Computed values

Calculations on MnNiSi4 (P4/mmm) with r2SCAN+SOC yield a DOS near E_F (about ±0.2 eV) of 0.451 states/eV per atom.
Calculations on HfRu2B2 (I4/mmm) (at 8 GPa) with r²SCAN yield an atomic volume of 12 Å³/atom.
With GGA-PBEsol, we obtain for CaMgZnWO6 (R3) an elastic stiffness c44 of 40.90 GPa, a maximum zone-centre vibrational frequency of the computational cell of 776.9 1/cm, an excess enthalpy over a mechanical mixture of R3 CaZn2WO6 and R3 CaMg2WO6 of 10.47 meV atom⁻¹, a Poisson's ratio (Voigt–Reuss–Hill average) of 0.327, a longitudinal sound velocity v_l (polycrystalline) of 5.950 km s⁻¹ and a speed of sound (shear waves, polycrystal) of 3.014 km s⁻¹.
With GAM, we obtain for Ca4N2ClI (R-3m) (biaxially strained by +1.2% in the (11-20) plane) a calculated direct band gap of 2.196 eV.